Computed values

Within r2SCAN with HSE06 band edges, the H_O defect in anatase (TiO2) (remark: a further charge may be stable; this method missed its lab check) is found to have a highest stable charge q of 1 e and a lowest stable charge state of 0.00 e.

C on Ba's site in rhombohedral BaTiO3 (space group R3m) was studied in r2SCAN with HSE06 band edges (remark: a further charge may be stable), where its highest stable charge q equals 2 e and its lowest stable charge state equals 0.00 e.

Within DD-RSH-CAM, the Cu_i defect in sinoite (Si2ON2) (remark: a lower state may be missing; the carriers may be the host's own; a charge may not be stable; a further charge may be stable; this method missed its lab check) is found to have a highest stable charge q of 3 e.

Within r2SCAN+rVV10 with HSE06 band edges, F on S's site in wurtzite CdS (space group P63mc) (remark: this method missed its lab check) is found to have a highest stable charge q of 1 e and a lowest stable charge state of -1 e.

Within r2SCAN with HSE06 band edges, B on O's site in α-quartz GeO2 (space group P3121) (remark: a further charge may be stable) is found to have a highest stable charge q of 3 e and a lowest stable charge state of -1 e.

Within HSE06, the Ag_Ga defect in rhombohedral ZnInGaO4 (space group R3m) (remark: a further charge may be stable) is found to have a highest stable charge q of 0.00 e and a lowest stable charge state of -1 e.

In on Mo's site in 2H-MoS2 (space group P63/mmc) was studied in r2SCAN+rVV10 with HSE06 band edges (remark: a lower state may be missing; this method missed its lab check), where its highest stable charge q equals 0.00 e.

Within r2SCAN with HSE06 band edges, the Fe_Si defect in Si-I (remark: a further charge may be stable; this method missed its lab check) is found to have a highest stable charge q of 0.00 e and a lowest stable charge state of -1 e.

Within DD-RSH-CAM, the Pt_i defect in α-Si3N4 (remark: a lower state may be missing; a charge may not be stable; a further charge may be stable; the carriers may be the host's own; this method missed its lab check) is found to have a highest stable charge q of 3 e.

The B_i defect in MgAl2O4 spinel was studied in HSE06 (remark: a lower state may be missing; this method missed its lab check), where its highest stable charge q equals 3 e.

Within DD-RSH-CAM, the Sb_B defect in cubic BN (remark: a further charge may be stable) is found to have a highest stable charge q of 2 e and a lowest stable charge state of 0.00 e.

The Mg_i defect in 4H-SiC was studied in r2SCAN with HSE06 band edges (remark: a further charge may be stable; a lower state may be missing), where its highest stable charge q equals 2 e and its lowest stable charge state equals 0.00 e.